PBEsol on HSE06 geometries gives Fe on Ga's site next to O on N's site in wurtzite GaN in P63mc (charge +1, spin 5/2, about Cs symmetry, nucleus: Ga with 4 N at 1.94 to 1.96 Å, 3.18 Å from the atom with the most spin, mean of 2 alike) a nuclear quadrupole coupling constant (NQCC) of gallium-69 of 6.58 MHz and a net unpaired spin inside the atomic Voronoi polyhedron of 0.015 electrons.